DFT results

We ran DFT-HSE06 on a Mn–B defect pair (Mn_Ga–B_Ga) in wurtzite gallium mononitride (#186) (q = +1, S = 3/2, approximately C1 symmetry) and found that its net spin on all the B atoms is 0.02 electrons, its net spin on all the Ga atoms is 0.09 electrons, its net spin on all the Mn atoms is 3.17 electrons and its net spin on all the N atoms is -0.27 electrons.